First-principles data

At the optB88-vdW level, a sheet of InGaS2 (space group P63mc) (1 layer) (remark: doubtful: it includes the strain energy of another functional's geometry) shows an enthalpy of formation of -0.64 eV atom⁻¹.
At the PBEsol level, V substituting for Hf in HfGeO4 (space group I41/a) (1 in 4) shows a calculated widest band gap in the vicinity of the Fermi level of 1.224 eV and a calculated E_LUMO − E_HOMO of 0.405 eV.
According to PBEsol, AlScO3 (space group R32) has an enthalpy of formation of -3.32 eV atom⁻¹.
According to PBEsol, the ordered Ge0.5Si0.5O2(010) surface (space group P2_1/c, #14) (4.4 Å film) has an electron affinity (EA) of 5.65 eV.